Computed values

crystal & system & functional & result \\
\hline
gaseous MoCl4 & name: molybdenum tetrachloride & ωB97X-D3(BJ) & zero-point vibrational energy (ZPVE) 0.140 eV; lowest vibrational frequency in the harmonic approximation 95 1/cm; highest vibrational frequency in the harmonic approximation 452 1/cm \\
gaseous SnCl2Br⁺ & singlet, cation of: bromodichlorotin & ωB97X-D3(BJ) & zero-point vibrational energy (ZPVE) 0.094 eV \\
gaseous Hf(NMe2)(OH)2⁺ & singlet, cation of: (dimethylamido)dihydroxohafnium & ωB97X-D3(BJ) & zero-point vibrational energy (ZPVE) 2.958 eV \\
gaseous HfCl3(OCH2CF3) & name: trichloro(2,2,2-trifluoroethoxo)hafnium & ωB97X-D3(BJ) & zero-point vibrational energy (ZPVE) 1.398 eV \\